Within HSE06, a (001) thin film of Pd8Al (about 8 Å thick, with Ga for the outermost Al) is found to have a calculated energy gap of 0.0 eV. Within PBEsol, Ta5W3 in P4/mmm is found to have a calculated energy gap of 0.0 eV. Nb2MoSiGe in Pmc21 was studied in AM05, where its calculated energy gap equals 0.0 eV. Within HSE06, the (10-10) surface of CoNiAs in P-62m (20.8 Å film) is found to have a calculated energy gap of 0.0 eV. Within PBEsol, the (001) face of CuZrF6 in C2/m (4.1 Å film) is found to have a calculated energy gap of 0.9 eV. Within HSE06, FeGaGe in Fddd is found to have a calculated energy gap of 0.0 eV. Within PBEsol, the (100) surface of TiPtSi2 in Pmn21 (8.0 Å film) is found to have a calculated energy gap of 0.0 eV. Within DSH, Al2AsSb in Fdd2 is found to have a calculated energy gap of 1.9 eV.